Task: estimate the PBE+D3(BJ) result for Nb₂Mo₂Se₇Te (Pm, monoclinic).
Answer: E_f -0.69 eV atom⁻¹

Task: estimate the HSE06@PBE result for an ultrathin sheet of InGaTe₂.
Answer: theoretical band gap 2.03 eV

Q: What does PET-OMAD-S (machine-learned potential) give for MgZnSSe (P3m1) (-1.5% biaxial strain in the (0001) plane)?
A: The total energy per atom referenced to zero strain is 3.382 meV atom⁻¹ and the mean in-plane stress σ_∥ (positive = tensile) is -1.639 GPa.

Q: What does GGA-PBEsol give for Fe3Li3Se4 (Cm) (-4.5% biaxial strain in the (001) plane, other dimensions held)?
A: The average nearest-neighbor distance ⟨d_NN⟩ is 2.341 Å, the min. Fe–1NN distance is 2.299 Å and the longest Fe–neighbour distance in the first coordination sphere is 2.365 Å.

Task: estimate the PET-MAD-S 1.6 (machine-learned potential) result for In₃AsSb₂ (I4̄m2, tetragonal) (+2.25% biaxial strain in the (001) plane) (remark: without LO-TO splitting).
Answer: highest-frequency Γ mode without LO–TO splitting 190 cm⁻¹

Task: estimate the HSE03 result for IrS₂ (P6₃/mmc, hexagonal).
Answer: theoretical band gap 0.00 eV
Experiment gives IrS2 (Pnma) an optical gap of 0.9 eV (298 K).

Task: estimate the DFT-LDA result for GeSc₂TiO₆ (R3, rhombohedral) (-1% biaxial strain in the (0001) plane).
Answer: lattice parameter along the a axis 5.184 Å, length of lattice vector c 14.53 Å, density 4.513 g/cc, average nearest-neighbor distance ⟨d_NN⟩ 1.972 Å, min. O–1NN distance 1.865 Å and longest O–neighbour distance in the first coordination sphere 2.180 Å

Q: What does GGA-PBE give for Ga₂AlPAs₂ (P3m1, trigonal) (+1.2% uniaxial strain along [0001])?
A: The atomic volume is 22.9 Å³/atom.

Q: What does rigid-ion Morse (force field) give for SrCaZr₂O₆ (Imm2, orthorhombic)?
A: The Θ_D (elastic) is 589.3 K.

Task: estimate the GGA-PBE result for MgZnSe₂ (P4̄m2, tetragonal) (+1% biaxial strain in the (100) plane, other dimensions held).
Answer: hole effective mass (harmonic mean over directions) 0.350 m₀, total energy per atom referenced to zero strain 1.700 meV atom⁻¹ and mean in-plane stress σ_∥ (positive = tensile) 1.145 GPa

Q: What does MACE-MPA-0 (machine-learned potential) give for Fe₅CuSe₆ (R3̄, rhombohedral) (+0.5% biaxial strain in the (0001) plane)?
A: The atomic volume is 16.3 Å³/atom.

Task: estimate the rev-vdW-DF2 result for ZrSSe (R3m, rhombohedral) (remark: doubtful: the gap is so narrow that the bands may be crossed or inverted).
Answer: theoretical smallest direct gap 0.085 eV

Task: estimate the GGA-PBEsol result for Sr₂InPO₆ (Fm3̄m, cubic).
Answer: E_f -2.36 eV atom⁻¹

Task: estimate the PBE+D3(BJ) result for W₃MoS₄Te₄ (Pm, monoclinic).
Answer: density of states within about 0.4 eV of the Fermi energy 0.292 states/eV per atom

Q: What does PBE0@PBE give for anti-Ruddlesden-Popper Ba₄Sb₂O (+3% uniaxial strain along [110])?
A: The theoretical band gap is 1.88 eV.

Task: estimate the r2SCAN meta-GGA result for FeSi (Fm3̄m, cubic) (remark: not the ground state; doubtful).
Answer: energy relative to the P213 phase 729.4 meV atom⁻¹